| Crystal | Space group | Case | Theory | Remark | Result | experimental value |
|---|---|---|---|---|---|---|
| Sr2Ti2O5 | P4/mmm | (001) surface | DFT-r2SCAN | - | adsorption energy of whole H2 in r2SCAN -0.09 eV | - |
| Na3UTe4 | P2/c, #13 | - | DFT-r2SCAN | - | magnetic moment 0.0 μB/atom | - |
| PdGeSb | P21/c, #14 | - | r²SCAN+rVV10 | - | shear modulus 50 GPa; Young's modulus 129 GPa | - |
| YAg2Zn3 (10-10) surface | P6/mmm, #191 | - | DFT-r2SCAN | - | surface energy 1.2 J/m2 | - |
| In5SnSb3Te (03-1) surface | P1, #1 | - | DFT-r2SCAN | on the second side of (03−1), C next to In, H to In and Sb | barrier to splitting adsorbed CH4 in r2SCAN 2.18 eV; barrier to splitting gaseous CH4 in r2SCAN 2.083 eV; transition-state energy for splitting CH4 in r2SCAN 2.08 eV | - |
| Hf5Al3 | P63/mcm | - | r²SCAN+rVV10 | - | volume 20 Å³/atom | - |
| Zr2FeNiSb2 | R3m | - | DFT-r2SCAN | - | volume 19 Å³/atom | - |
| K2Cr4O13 | Pc | - | r²SCAN+U | - | density 2.72 g/cm³; energy above competing phases 40 meV/atom | density 2.66 g/cm³ (X-ray density, X-ray diffraction) |
| B82-Zr2Al | P63/mmc, #194 | - | DFT-r2SCAN | - | volume 21 Å³/atom | - |
| AuCd-type MoIr (101) surface | - | - | DFT (LDA) | - | work function 4.7 eV | - |
| Sc3SbTe2 (01-12) surface | R-3m, #166 | - | RPBE | - | adsorption energy of whole N2 in RPBE -0.51 eV | - |
| 4Hb-tantalum disulfide | P63/mmc, #194 | - | r²SCAN+rVV10 | the magnetic order is undecided | largest atomic moment 0.26 μB; magnetisation 0.00 T; size of the spin polarisation at Fermi level 0.00 % | - |
| SnIrSe | P21/c, #14 | - | r²SCAN+rVV10 | - | formation energy -0.4 eV/atom | - |
| Ti47CrIn16 | Cm | - | DFT-r2SCAN | - | formation energy -0.2 eV/atom | - |
| Ta2Pt3S8 | Pbam, #55 | - | r²SCAN+rVV10 | - | calculated band gap 0.8 eV | - |
| Li2CuAs (0001) surface | P63/mmc, #194 | - | DFT-r2SCAN | - | adsorption energy of H by r2SCAN 0.20 eV; adsorption energy of O by r2SCAN 0.44 eV; adsorption energy of H less that of O by r2SCAN -0.24 eV | - |